ordered In0.75Ga0.25Se (P3m1, No. 156), neutral Ga(Se) center (site 2 of 4), simulation box of 32 atoms
functional: rev-vdW-DF2
mean outward displacement of first-shell atoms from the defect site: -0.146 angstrom
maximum host-atom displacement: 0.147 angstrom

aluminium telluride (Al2Te3) (R3, No. 146), neutral V(Te) center (site 1 of 4), simulation box of 30 atoms
functional: r2SCAN+D3(BJ)
mean outward displacement of first-shell atoms from the defect site: -0.352 angstrom
maximum host-atom displacement: 0.699 angstrom

ZrRe2 (P63/mmc), neutral Re vacancy (site 1 of 2), 36-atom cell
functional: PBE
mean outward displacement of first-shell atoms from the defect site: -0.058 angstrom
maximum host-atom displacement: 0.088 angstrom

titanium monosilicide (TiSi) (Cmmm, No. 65), neutral Si(Ti) center, simulation box of 32 atoms
functional: PBEsol
mean outward displacement of first-shell atoms from the defect site: -0.026 angstrom
maximum host-atom displacement: 0.211 angstrom

zirconium mononitride (ZrN) (P6_3/mmc, No. 194), neutral V(N) center, simulation box of 36 atoms
functional: PBE
mean outward displacement of first-shell atoms from the defect site: 0.042 angstrom
maximum host-atom displacement: 0.084 angstrom

t-zirconium dioxide, neutral V(Zr) center, simulation box of 24 atoms
functional: PBEsol
mean outward displacement of first-shell atoms from the defect site: 0.057 angstrom
maximum host-atom displacement: 0.278 angstrom

Cd5ZnS3Se3 (P3m1, No. 156), neutral V(S) center (site 1 of 3), simulation box of 48 atoms
functional: r²SCAN
mean outward displacement of first-shell atoms from the defect site: -0.228 angstrom
maximum host-atom displacement: 0.808 angstrom

Hf3P2 (Pnma, No. 62), neutral V(Hf) center (site 1 of 3), simulation box of 40 atoms
functional: PBEsol
mean outward displacement of first-shell atoms from the defect site: -0.005 angstrom
maximum host-atom displacement: 0.111 angstrom

MgZn5Se3Te3 (P3m1, No. 156), neutral Mg(Te) center (next to 3 Mg and 1 Zn), simulation box of 36 atoms
functional: PBEsol
mean outward displacement of first-shell atoms from the defect site: 0.017 angstrom
maximum host-atom displacement: 0.345 angstrom

rhombohedral antimony(III) telluride (R-3m, No. 166), neutral Te(Sb) center, simulation box of 35 atoms
functional: r2SCAN+D3(BJ)
mean outward displacement of first-shell atoms from the defect site: 0.023 angstrom
maximum host-atom displacement: 0.030 angstrom

orthorhombic lithium indium selenide, neutral Li(In) center, simulation box of 32 atoms
functional: PBE
mean outward displacement of first-shell atoms from the defect site: -0.049 angstrom
maximum host-atom displacement: 0.078 angstrom

Mg6AuAg (P4/mmm), neutral Au vacancy, 32-atom cell
functional: PBEsol
mean outward displacement of first-shell atoms from the defect site: 0.068 angstrom
maximum host-atom displacement: 0.149 angstrom